DFT results

With DFT (LDA), we obtain for neutral interstitial gallium in MgSc₂Ga₂ in P4/mbm, no. 127 (30-atom cell, μi = μi(pure element)) (remark: doubtful: it includes the strain energy of another functional's geometry) a defect formation energy of 0.40 eV.